DFT results

[DD-r2SCAN] bixbyite yttrium sesquioxide, O_{i}, net spin 0 μB at charge 0 and 1 μB at charge -1, in a metastable form at charge 0 (remark: a lower electronic state was found; one charge is never the lowest (negative U); one vibration describes it poorly; the host also self-traps holes; such barriers missed their lab check, and real ones can be far lower): hole capture barrier Eb (classical, CCD, initial charge state q = -1) = 0.05 eV
[HISS] elemental silicon, Ga_{Si}-Ga_{Si}, net spin 1 μB at charge -1 and 0 μB at charge -2 (remark: the pair isn't bound at some charges; such barriers missed their lab check, and real ones can be far lower): classical activation energy for electron capture at charge -1, from the CC diagram = 0.00 eV, non-radiative electron-capture barrier by Marcus theory, starting from charge state -1 = 0.00 eV, non-radiative hole-capture barrier by Marcus theory, starting from charge state -2 = 0.70 eV
[hybrid DFT (HSE06)] beta-gallium sesquioxide, v_{O}-Li_{Ga}, on the O site with 3 Ga neighbours at a mean 1.91 Å and the Ga site with 6 O neighbours at a mean 2.00 Å, net spin 1 μB at charge -1 and 0 μB at charge -2, in a metastable form at charge -2 (remark: one charge is never the lowest (negative U); such barriers missed their lab check, and real ones can be far lower): classical activation energy for electron capture at charge -1, from the CC diagram = 0.13 eV, non-radiative electron-capture barrier by Marcus theory, starting from charge state -1 = 0.12 eV
[DFT (r2SCAN)] ordered Hf0.5Zr0.5O2 (space group Pc, #7), H_{i}-Y_{Zr}, net spin 1 μB at charge +1 and 0 μB at charge 0, in a metastable form at charge 0 (remark: the same atoms are lower as another defect; one charge would lose its carrier to a band; from an extrapolated curve; such barriers missed their lab check, and real ones can be far lower): classical activation energy for electron capture at charge +1, from the CC diagram = 1.98 eV
[DFT (r2SCAN)] indium gallium zinc oxide (space group P2/m, #10), O_{i}-O_{i}, with its cations ordered, net spin 0 μB at charge 0 and 1 μB at charge -1, in a metastable form at charge 0 (remark: a lower electronic state was found; it has rearranged away from the named sites; one charge is never the lowest (negative U); the pair isn't bound at some charges; one vibration describes it poorly; such barriers missed their lab check, and real ones can be far lower): classical activation energy for electron capture at charge 0, from the CC diagram = 0.90 eV, hole capture barrier Eb (classical, CCD, initial charge state q = -1) = 0.06 eV
[HISS] hexagonal lanthanum sesquioxide, O_{i}, net spin 0 μB at charge +2 and 1 μB at charge +1, in a metastable form at charge +1 (remark: one charge is never the lowest (negative U); one vibration describes it poorly; the host also self-traps holes; such barriers missed their lab check, and real ones can be far lower): hole capture barrier Eb (classical, CCD, initial charge state q = +1) = 0.45 eV
[hybrid DFT (HSE06)] ferroelectric orthorhombic hafnium(IV) oxide, Mg_{Hf}, net spin 1 μB at charge -1 and 0 μB at charge -2 (remark: one charge is never the lowest (negative U); such barriers missed their lab check, and real ones can be far lower): classical activation energy for electron capture at charge -1, from the CC diagram = 2.49 eV
[hybrid DFT (HSE06)] zinc monoxide, Bi_{Zn}, net spin 1 μB at charge +2 and 0 μB at charge +1 (remark: such barriers missed their lab check, and real ones can be far lower): classical activation energy for electron capture at charge +2, from the CC diagram = 0.76 eV, non-radiative electron-capture barrier by Marcus theory, starting from charge state +2 = 0.75 eV, hole capture barrier Eb (classical, CCD, initial charge state q = +1) = 0.03 eV, non-radiative hole-capture barrier by Marcus theory, starting from charge state +1 = 0.03 eV
[hybrid DFT (HSE06)] cubic scandium sesquioxide, Mg_{Sc}, on the Sc site with 6 O neighbours at a mean 2.12 Å, net spin 1 μB at charge 0 and 0 μB at charge -1, in a metastable form at charge 0 (remark: the same atoms are lower as another defect; such barriers missed their lab check, and real ones can be far lower): classical activation energy for electron capture at charge 0, from the CC diagram = 2.32 eV
[hybrid DFT (HSE06)] 4H-carborundum, v_{Si}-Sc_{Si}, on the hexagonal site of Si and the quasi-cubic site of Si, net spin 3 μB at charge -2 and 2 μB at charge -3 (remark: the same atoms are lower as another defect; the spin is unsure; the pair isn't bound at some charges; from an extrapolated curve; such barriers missed their lab check, and real ones can be far lower): classical activation energy for electron capture at charge -2, from the CC diagram = 0.01 eV